At the r2SCAN+rVV10 level, perovskite BaZrO3 with 2 La substituting for Ba and 1 Ba vacancy per 8 formula units (lowest arrangement found, stress-free, space group Pm, pseudocubic axes a ≤ b ≤ c) (remark: not checked against measurements; the cell is polar, so this may be a frozen ferroelectric's response; includes local shifts around the defects) shows a formal-charge ionic polarization of 5.5 μC cm⁻².
At the r2SCAN+rVV10 level, (Nd, Al) co-substituted perovskite BaTiO3 (1 Nd on Ba sites and 1 Al on Ti sites per 8 formula units) (one quasi-random cell, stress-free, space group R3m, pseudocubic axes a ≤ b ≤ c) (remark: not checked against measurements; the cell is polar, so this may be a frozen ferroelectric's response; includes local shifts around the defects) shows a formal-charge ionic polarization of 15.6 μC cm⁻².
According to r2SCAN+rVV10, a rutile TiO2 supercell (24 formula units) containing 1 oxygen vacancy and 2 Sc substituting for Ti (lowest arrangement found, stress-free, space group P1, the ideal rutile cell's axes a ≤ b) (remark: not checked against measurements; the cell is polar, so this may be a frozen ferroelectric's response; undoped rutile TiO2 comes out much too soft; includes local shifts around the defects) has a formal-charge ionic polarization of 1.5 μC cm⁻².
According to PBEsol, (Ca, Zr) co-substituted perovskite SrTiO3 (6 Ca on Sr sites and 6 Zr on Ti sites per 8 formula units) (one quasi-random cell, stress-free, space group P1, pseudocubic axes a ≤ b ≤ c) (remark: not checked against measurements; the perovskite cell's tilts and polarity may come from its cation order; the cell is polar, so this may be a frozen ferroelectric's response; omits the quantum motion that keeps real SrTiO3 non-polar; includes local shifts around the defects) has a formal-charge ionic polarization of 8.5 μC cm⁻².
According to PBEsol, a perovskite CaTiO3 supercell of 8 formula units with 1 Ca replaced by Bi and another 1 by Na (lowest arrangement found, stress-free, space group Pm, pseudocubic axes a ≤ b ≤ c) (remark: not checked against measurements; the perovskite cell's tilts and polarity may come from its cation order; the cell is polar, so this may be a frozen ferroelectric's response; includes local shifts around the defects) has a formal-charge ionic polarization of 13.5 μC cm⁻².
According to PBEsol, Ta-site-substituted KTaO3 in the perovskite structure (2 Nb per 8 f.u.) (one quasi-random cell, stress-free, space group Cm, pseudocubic axes a ≤ b ≤ c) (remark: not checked against measurements; functionals disagree on how polar it is; the cell is polar, so this may be a frozen ferroelectric's response; the soft mode is very sensitive to the pseudopotentials; includes local shifts around the defects) has a formal-charge ionic polarization of 8.9 μC cm⁻².
At the LDA level, a (001) superlattice of perovskite BaTiO3 and CaTiO3 (1 and 1 cation planes in turn, stress-free, space group Aem2, pseudocubic axes a ≤ b) (remark: not checked against measurements; the cell is polar, so this may be a frozen ferroelectric's response) shows a formal-charge ionic polarization of 35.2 μC cm⁻².
At the LDA level, (Bi, Sc) co-substituted perovskite CaTiO3 (2 Bi on Ca sites and 2 Sc on Ti sites per 8 formula units) (one quasi-random cell, stress-free, space group P1, pseudocubic axes a ≤ b ≤ c) (remark: not checked against measurements; the perovskite cell's tilts and polarity may come from its cation order; the cell is polar, so this may be a frozen ferroelectric's response; includes local shifts around the defects) shows a formal-charge ionic polarization of 12.3 μC cm⁻².
According to r2SCAN+rVV10, S-doped rutile TiO2 (1 S replacing O in 16 formula units) (stress-free, space group Fmm2, the ideal rutile cell's axes a ≤ b) (remark: not checked against measurements; the rutile cell can't hold a distortion that may lower it; the cell is polar, so this may be a frozen ferroelectric's response; undoped rutile TiO2 comes out much too soft; includes local shifts around the defects) has a formal-charge ionic polarization of 4.1 μC cm⁻².
At the r2SCAN+rVV10 level, (La, Sc) co-substituted perovskite CaTiO3 (1 La on Ca sites and 1 Sc on Ti sites per 8 formula units) (one quasi-random cell, stress-free, space group P1, pseudocubic axes a ≤ b ≤ c) (remark: not checked against measurements; the perovskite cell's tilts and polarity may come from its cation order; functionals disagree on how polar it is; the cell is polar, so this may be a frozen ferroelectric's response; includes local shifts around the defects) shows a formal-charge ionic polarization of 6.0 μC cm⁻².
At the PBEsol level, a rutile TiO2 supercell (8 formula units) containing 1 oxygen vacancy and 2 Sc substituting for Ti (lowest arrangement found, (101) film clamped to the lattice of RuO2, space group P1, the ideal rutile cell's axes) (remark: not checked against measurements; the film keeps a shear from its dopants' order; undoped rutile TiO2 comes out much too soft; includes local shifts around the defects) shows a formal-charge ionic polarization of 7.7 μC cm⁻².
According to r2SCAN+rVV10, rutile TiO2 with 1 Gd for Ti and 1 Ta for Ti in 16 formula units (lowest arrangement found, stress-free, space group Cm, the ideal rutile cell's axes a ≤ b) (remark: not checked against measurements; the rutile cell can't hold a distortion that may lower it; functionals disagree on how polar it is; the cell is polar, so this may be a frozen ferroelectric's response; undoped rutile TiO2 comes out much too soft; includes local shifts around the defects) has a formal-charge ionic polarization of 9.7 μC cm⁻².
At the r2SCAN+rVV10 level, anatase TiO2 co-doped with 2 In and 1 W on Ti sites per 16 formula units (lowest arrangement found, stress-free, space group C2, the ideal anatase cell's axes a ≤ b) (remark: not checked against measurements; the cell is polar, so this may be a frozen ferroelectric's response; includes local shifts around the defects) shows a formal-charge ionic polarization of 1.8 μC cm⁻².
At the LDA level, a rutile TiO2 supercell (8 formula units) containing 1 oxygen vacancy and 2 Sc substituting for Ti (lowest arrangement found, (110) film clamped to the lattice of MoO2, space group Cm, the ideal rutile cell's axes a ≤ b) (remark: not checked against measurements; for one orientation of the dopants; the film keeps a shear from its dopants' order; undoped rutile TiO2 comes out much too soft; includes local shifts around the defects) shows a formal-charge ionic polarization of 3.5 μC cm⁻².
At the LDA level, a perovskite BaTiO3 supercell of 8 formula units with 1 Ti replaced by Sc and another 1 by Nb (lowest arrangement found, stress-free, space group Cm, pseudocubic axes a ≤ b ≤ c) (remark: not checked against measurements; the cell is polar, so this may be a frozen ferroelectric's response; includes local shifts around the defects) shows a formal-charge ionic polarization of 15.9 μC cm⁻².
At the PBEsol level, Ruddlesden-Popper Sr5Ti4O13 with 2 Ca for Sr in 2 formula units (lowest arrangement found, stress-free, space group Cc, the ideal Ruddlesden-Popper cell's axes a ≤ b) (remark: not checked against measurements; the cell is polar, so this may be a frozen ferroelectric's response; includes local shifts around the defects) shows a formal-charge ionic polarization of 6.9 μC cm⁻².
At the PBEsol level, rutile TiO2 with 4 P for Ti and 1 Ti vacancy in 16 formula units (lowest arrangement found, stress-free, space group P1, the ideal rutile cell's axes a ≤ b) (remark: not checked against measurements; the rutile cell can't hold a distortion that may lower it; the cell is polar, so this may be a frozen ferroelectric's response; undoped rutile TiO2 comes out much too soft; includes local shifts around the defects) shows a formal-charge ionic polarization of 25.7 μC cm⁻².
At the r2SCAN+rVV10 level, rutile-structured TiO2 with Ti-site co-substitution of 1 La and 1 P per 16-f.u. supercell (lowest arrangement found, stress-free, space group P1, the ideal rutile cell's axes a ≤ b) (remark: not checked against measurements; the rutile cell is partly reconstructed; the rutile cell can't hold a distortion that may lower it; the cell is polar, so this may be a frozen ferroelectric's response; undoped rutile TiO2 comes out much too soft; includes local shifts around the defects) shows a formal-charge ionic polarization of 34.5 μC cm⁻².